{"compound": "Bi4Nb2Te5Se", "space_group": "P3m1", "method": "PBE+D3(BJ)", "average DOS within approximately ±0.4 eV of the Fermi level [states/eV per atom]": 0.607}
{"compound": "RuFe₂Pd", "space_group": "P4/mmm, no. 123", "method": "DFT-r2SCAN", "remark": "doubtful", "average DOS within approximately ±0.4 eV of the Fermi level [states/eV per atom]": 0.556, "largest on-site spin moment [μB]": 3.455}
{"compound": "L10 PtNi", "method": "WC", "average DOS within approximately ±0.4 eV of the Fermi level [states/eV per atom]": 1.737}
{"compound": "Pd3Ni5Si8", "space_group": "Pm", "system": "-1.5% biaxial strain in the (010) plane", "method": "DFT-PBE", "average DOS within approximately ±0.4 eV of the Fermi level [states/eV per atom]": 0.291, "ΔE vs. the undeformed cell [meV per atom]": 3.252, "mean in-plane stress σ_∥ (positive = tensile) [GPa]": -2.645}